{"formula": "HfPtSe2Te2", "sg": "Pm, #6", "xc": "PBE+D3(BJ)", "shortest Pt–X distance (X in the first shell) [Å]": 2.606, "longest Pt bond length in the first coordination shell [Å]": 2.779}
{"formula": "PdPt2NiSi4", "sg": "Pm, #6", "xc": "r²SCAN", "shortest Pt–X distance (X in the first shell) [Å]": 2.404, "longest Pt bond length in the first coordination shell [Å]": 2.925}